Calculated properties

crystal & symmetry & case & theory & remark & result & experimental value \\
\hline
MoSiC$_{2}$ & #186 & at 6 GPa & GGA-PBE & - & atomic volume 11.4 Å3/atom & - \\
LiMnPO4 & Pnma & - & WC & not the ground state & max. atomic spin moment m$_{s}$ 4.108 Bohr magnetons & ordered moment = 5.2 μB (olivine, for Mn, neutron diffraction) \\
ordered Sn$_{0.2}$Si$_{0.8}$C & #156 & - & r²SCAN & - & orientationally averaged effective hole mass (harmonic average) 0.588 m0 & - \\
Ti$_{7}$NbC$_{4}$ & #160 & - & WC & - & theoretical band gap E$_{g}$ 0.00 eV & - \\